{"compound": "trigonal Ga6PAs5", "space_group": "P3m1, trigonal", "system": "under biaxial strain of +2.4% in the (10-10) plane", "method": "DFT-PBEsol", "ΔE vs. the undeformed cell [meV/atom]": 11.46, "mean biaxial stress (tension positive) [GPa]": 3.457}